Formula, Functional, Remark, "E_ads (vs. isolated atom, negative = bound) [eV]"
cobalt adatom on iridium (100), RPBE, the same calculation in r2SCAN+rVV10 missed its lab check on metal adatoms, -4.278